{"formula": "Na₄AgCl₅", "sg": "R-3m, rhombohedral", "case": "(11-20) surface plane, 5.9 Å film", "xc": "hybrid DFT (HSE06)", "electron affinity χ [eV]": 1.97}
{"formula": "MgPb₃SnS₅", "sg": "R3m, rhombohedral", "case": "(11-20) surface plane, 6.1 Å film", "xc": "TASK", "electron affinity χ [eV]": 3.11}
{"formula": "RbICl", "sg": "P-1, triclinic", "case": "(100) surface plane, 4.6 Å film", "xc": "DFT (r2SCAN)", "electron affinity χ [eV]": 3.49}
{"formula": "YCuSe₂", "sg": "P3m1, trigonal", "case": "(11-20) surface plane, 4.0 Å film", "xc": "N12-SX", "electron affinity χ [eV]": 2.70}
{"formula": "LaBr₃", "case": "(0001) slab, about 11 Å thick", "xc": "DFT-PBEsol", "electron affinity χ [eV]": 3.42}
{"formula": "ScWN₃", "sg": "P2₁/m, monoclinic", "case": "(001) surface plane, 15.0 Å film", "xc": "DFT (r2SCAN)", "electron affinity χ [eV]": 3.66}
{"formula": "Cs2BaCd2Se4", "sg": "C2/m", "case": "(010) surface, 8.9 Å film", "xc": "HLE16", "electron affinity χ [eV]": 2.81}
{"formula": "Ti₂VSn₂S₁₀", "sg": "C2/m, monoclinic", "case": "two-dimensional crystal, 2 layers", "xc": "DFT (r2SCAN)", "electron affinity χ [eV]": 6.24}
{"formula": "Ga₃Al₂SbN₃As₃", "sg": "P31m, trigonal", "case": "(10-10) surface plane, 5.1 Å film", "xc": "HSEsol", "electron affinity χ [eV]": 3.99}
{"formula": "AgGaTe₂", "sg": "P2₁/c, monoclinic", "case": "(100) surface plane, 7.6 Å film", "xc": "DFT (r2SCAN)", "electron affinity χ [eV]": 3.62}
{"formula": "ScSbSe₂Te", "sg": "Cm, monoclinic", "case": "two-dimensional crystal, 2 layers", "xc": "r2SCAN+D3(BJ)", "remark": "doubtful", "electron affinity χ [eV]": 3.77}
{"formula": "Pb₄SSe₂Te", "sg": "P4/mmm, tetragonal", "case": "(110) surface plane, 9.2 Å film", "xc": "DFT-PBEsol", "electron affinity χ [eV]": 3.87}
{"formula": "Pb₃Zn₂S₂Te₃", "sg": "Cm, monoclinic", "case": "(010) surface plane, 8.2 Å film", "xc": "hybrid DFT (HSE06)", "electron affinity χ [eV]": 3.67}
{"formula": "FeSO4", "sg": "Pmn21", "case": "(100) surface, 5.9 Å film", "xc": "GAM", "remark": "not the ground state", "electron affinity χ [eV]": 4.81}
{"formula": "WMo4S4Se6", "case": "Te substituting for Se (site 1 of 6) in a sheet, 1 in 12", "xc": "MS1", "remark": "doubtful", "electron affinity χ [eV]": 4.01}
{"formula": "Rb₅H₃Cl₂", "sg": "C2/m, monoclinic", "case": "(010) surface plane, 6.5 Å film", "xc": "DFT-PBEsol", "remark": "doubtful: the cells may differ in a second way, such as a distortion that only some of them made, so their differences needn't come from the stated change", "electron affinity χ [eV]": 0.73}
{"formula": "Pt₃PdSe₈", "sg": "R-3m, rhombohedral", "case": "two-dimensional crystal, 1 layer", "xc": "optB86b-vdW", "electron affinity χ [eV]": 4.89}
{"formula": "fluorite-type BaF₂", "case": "(110) surface plane, 8.7 Å film", "xc": "HISS+SOC", "electron affinity χ [eV]": 0.50}
{"formula": "ordered In₀.₂Ga₀.₈Sb", "sg": "Imm2, orthorhombic", "case": "(010) surface plane, 10.9 Å film", "xc": "hybrid DFT (HSE06)", "electron affinity χ [eV]": 3.73}
{"formula": "NaLuSe₂", "sg": "R-3m, rhombohedral", "case": "(11-20) surface plane, 10.0 Å film", "xc": "DFT (LDA)", "electron affinity χ [eV]": 3.34}
{"formula": "Rb₂SbF₅", "sg": "Cmcm, orthorhombic", "case": "(001) surface plane, 16.9 Å film", "xc": "HISS+SOC", "electron affinity χ [eV]": 1.31}
{"formula": "double perovskite LiLa₂SbO₆", "case": "(010) surface plane, 8.6 Å film", "xc": "vdW-DF-cx", "electron affinity χ [eV]": 2.93}
{"formula": "Ga₆Te₄SeS", "sg": "Cm, monoclinic", "case": "two-dimensional crystal, 2 layers", "xc": "N12", "remark": "doubtful", "electron affinity χ [eV]": 3.63}
{"formula": "Y2VAsO8", "sg": "I-4m2", "case": "(100) surface, 10.6 Å film", "xc": "EV93", "electron affinity χ [eV]": 3.49}